DFT results

When a sheet of aluminium nitride is calculated with HSE06@PBE, the computed band-gap energy is 4.09 eV.
When TlGaSb$_{2}$ (P4/mmm) (using the TlGaBi$_{2}$ cell parameters) is calculated with DFT-PBEsol, the computed band-gap energy is 0.00 eV.
We ran DFT-r2SCAN on ScAlN2 (P3m1) and found that its ε(0) is 11.1.
We ran DFT-r2SCAN on rock-salt germanium carbide (under biaxial strain of +1.5% in the (001) plane) (remark: without LO-TO splitting) and found that its highest-frequency Γ mode without LO–TO splitting is 274 1/cm.
We ran GFN1-xTB (tight binding) on Co$_{4}$NiSi$_{10}$ (Immm) (pressure: 2 GPa) and found that its cell volume per atom is 13.7 Å^3/atom.
When CdZnTe2 (R3m) (-1.5% biaxial strain in the (0001) plane) is calculated with DFT (LDA), the computed band-gap energy is 0.69 eV.
When Sr$_{2}$CaGa$_{3}$Si$_{3}$H$_{3}$ (R3) is calculated with PET-OMat-S+D3(BJ) (machine-learned potential), the C$_{44}$ is 48.27 GPa, the Voigt-Reuss-Hill Poisson ratio ν$_{VRH}$ is 0.175, the polycrystalline longitudinal sound velocity is 5.450 km s⁻¹, the polycrystalline shear wave velocity is 3.420 km s⁻¹ and the Θ$_{D}$ (elastic) is 431.2 K.
We ran DFT-PBE on barium metatitanate (I4/m) and found that its computed minimum direct band gap is 2.720 eV. Experiment gives BaTiO3 (tetragonal, P4mm) a smallest direct gap of 3.13 eV (single crystal, 298 K, from k^2 extrapolation, optical absorption edge).
When Cd$_{2}$ZnSe$_{3}$ (P3m1) is calculated with DFT-PBEsol, the cell volume per atom is 26.2 Å^3/atom.
When RhNiCuAl (P4mm) is calculated with MACE-MPA-0 (machine-learned potential) (remark: doubtful: it relaxed to a cell whose proportions differ from the given one's by over 8%), the cell volume per atom is 12.7 Å^3/atom.
We ran DFT-r2SCAN on Au$_{3}$CuSn$_{4}$ (P2/m) ((010) in-plane biaxial strain of -2.4%, no out-of-plane cell relaxation) and found that its electronic density of states near the Fermi level (within about 0.2 eV) is 0.302 states/eV per atom and its average in-plane stress (tensile positive) is -5.488 GPa.
When a sheet of GeSb$_{2}$Se$_{4}$ is calculated with revTPSS (remark: doubtful), the ionization potential is 5.49 eV.